Computed values

| compound | symmetry | functional | remark | highest Γ-point phonon frequency [cm^-1] |
|---|---|---|---|---|
| orthorhombic BaMgO₇S₂ | Ama2 | SevenNet-0+D3(BJ) (machine-learned potential) | without LO-TO splitting | 1159 |
| monoclinic N₃Nb₂V₄ | C2/m | MACE-MPA-0 (machine-learned potential) | without LO-TO splitting | 586 |